{"compound": "gas-phase protolysis Ni(tmeda)ClF + HF → Ni(tmeda)F2 + HCl", "system": "tmeda: tetramethylethylenediamine", "method": "r2SCAN-D4//ωB97X-D3(BJ)", "remark": "the same calculation in ωB97M-V missed its lab check on transition metals' reaction enthalpies", "reaction enthalpy ΔHr (298 K) [kJ/mol]": 57.7}